At the DFT-HSE06 level, LiScSeTe (P3m1) shows a calculated least direct gap of 2.36 eV, a calculated band gap with spin-orbit coupling of 1.53 eV and a calculated least direct gap with spin-orbit coupling of 2.06 eV. At the DFT-HSE06 level, Cd2CoF6 (P42/mnm) shows a calculated least direct gap of 3.40 eV.